A (10-1) slab of Sr4Te3S (P2/c, #13) (Sr-terminated, with Sr2Te3S beneath, from the bulk band edges) was studied in r2SCAN+rVV10, where its valence band maximum below the vacuum level equals 4.6 eV.
BaMo2O3(PO4)(P2O7) (Cc, #9) was studied in r2SCAN+U, where its nearest-neighbour P–O distance equals 1.50 Å, its nearest-neighbour Mo–O distance equals 1.69 Å and its nearest-neighbour Ba–O distance equals 2.64 Å.
Within DD-RSH-CAM, a F-on-O substitution in barium phosphate (Ba3(PO4)2) (R-3m, #166) (crystallographic site 6c, frac. coords. [0, 0, 0.33]) is found to have a (+1/-1) defect level above the top of the valence band of 6.33 eV and a (+1/-1) defect level below the bottom of the conduction band of 2.72 eV.
Within r2SCAN+rVV10 with HSE06 band edges, a vacancy on the Cr sublattice in C18H15CrNO3 (P-1, #2) (μi fixed by the host's decomposition phases) is found to have a formation energy in the 0 charge state with the Fermi level at the valence band maximum of 1.81 eV, a formation energy in the -1 charge state with the Fermi level at the valence band maximum of 3.43 eV and a formation energy in the -2 charge state with the Fermi level at the valence band maximum of 7.08 eV.
A (0001) slab of BiScTeO6 (P-31c, #163) (terminated by a half-occupied layer of Bi, with 3 O beneath, from the bulk band edges) was studied in r²SCAN, where its CBM depth below vacuum equals 2.9 eV.
F vacancy diffusion in orthorhombic yttrium fluoride (q = +1) was studied in HSE06 (remark: not checked against measurements), where its energy barrier of the second-shortest elementary jump (2.56 Å) equals 0.14 eV.
Within r²SCAN, V at infinite dilution in CaIrZn3 (P4/nmm, #129) (remark: it replaces Zn; with a chemical potential of -0.19 eV for the replaced atom) is found to have a solution energy E_sol (elemental solute reference) of 0.60 eV.
Within r2SCAN with HSE06 band edges, a F-on-O substitution in Bi2ZnZrO6 (R3, #146) (9b site (0.1, 0.73, 0.28), under growth conditions most favorable to the defect) (remark: further charges may be stable) is found to have a formation energy in the +1 charge state with the Fermi level at the valence band maximum of -2.12 eV.
Within r2SCAN+U, the (100) surface of Cr2Te4O11 (P21/c) (ending in O over Te, O and O, from the bulk band edges) is found to have a valence band maximum below the vacuum level of 6.7 eV.
A vacancy on the F sublattice in lithium hexafluoroarsenate (LiAsF6) (R-3, #148) was studied in DD-RSH-CAM, where its (+1/0) defect level above the top of the valence band equals 8.49 eV, its (+1/0) defect level below the bottom of the conduction band equals 5.06 eV, its (0/-1) defect level above the top of the valence band equals 9.46 eV and its (0/-1) defect level below the bottom of the conduction band equals 4.09 eV.
Within r2SCAN with HSE06 band edges, a La-on-Ca substitution in calcium diselenite (CaSe2O5) (Pbca, #61) (remark: further charges may be stable) is found to have a (+1/0) defect level above the top of the valence band of 2.73 eV and a (+1/0) defect level below the bottom of the conduction band of 2.17 eV.
Within r²SCAN, Al at infinite dilution in Y5Pd2In4 (Pbam, #55) (remark: it replaces In) is found to have a heat of solution ΔH_sol at the solubility limit of 0.29 eV and a ΔV on adding the solute of -4.7 Å³ per solute atom.